Computed values

Task: estimate the r2SCAN+rVV10 with HSE06 band edges result for the LaN(100) [Fm-3m]/BaO(100) [Fm-3m] interface.
Answer: valence band offset of LaN with respect to BaO 1.65 eV and conduction band offset of LaN with respect to BaO -0.94 eV

Q: What does r2SCAN+rVV10 give for wolframite-type InTaO<sub>4</sub>(010) covered by Pb(001)?
A: The interfacial distance is 2.40 angstrom.

Task: estimate the r2SCAN+rVV10 result for TaN(100) [Fm-3m]/AlSb(100) [F-43m] (remark: this method failed a lab check: work of separation).
Answer: work of separation 1.49 J/m2

Task: estimate the DFT-r2SCAN result for the interface between crystalline Ir and amorphous HfSiO<sub>4</sub>, with 4.5 O/nm² at the interface (remark: a learned potential made the glass).
Answer: work function of the separated electrode 5.998 eV and work of separation W<sub>sep</sub> without relaxation 0.891 J/m2